Computed values

Mn on C's site in 3C-SiC in F-43m (charge +1, 2 unpaired electrons, Mn relaxed off the site, like an interstitial beside a vacancy) was studied in r2SCAN + T-matrix (remark: not checked against measurements; the defect's scattering is probably a little low; a weak resonance can come from the cell's size; leaves out scattering by the defect's spin or reorientation), where its resonance frequency for phonon scattering equals 4.7 THz.